{"compound": "clean Al(111) surface", "system": "F atom (bonded to 2 Al of the surface; one of 2 alike) of the adsorbed product of the step WF5* → WF4* + F* (earlier: WF6 dissociates at its bond to F), surface coverage 0.91 nm⁻²", "method": "r²SCAN+rVV10", "remark": "not fully relaxed in its magnetic state; may be in another magnetic state; the product may have lower forms", "shortest bond length F-Al (to the surface) [Å]": 1.82, "longest bond length F-Al (to the surface) [Å]": 1.91, "height above the adsorbate-free surface's top heavy atom [Å]": 1.8}